Simulation summary

| formula | symmetry | system | method | result |
|---|---|---|---|---|
| In6Sb3Te2Se | C2/m | on the lattice of Y6Sb3Te2Se | TM | N(E) within ~0.4 eV of E$_F$ 0.360 states/eV per atom |
| Nb4W | P-1 | - | HSE06 | N(E) within ~0.4 eV of E$_F$ 0.958 states/eV per atom |
| orthorhombic Ta$_3$Fe$_3$Ni$_3$AlGa$_2$ | Imm2 | - | optB86b-vdW | N(E) within ~0.4 eV of E$_F$ 0.731 states/eV per atom; spin polarization near E$_F$ 0.10 %; highest spin moment of any atom 1.025 μB |
| orthorhombic LaHg$_3$Si | Fmm2 | - | AM05 | N(E) within ~0.4 eV of E$_F$ 0.363 states/eV per atom |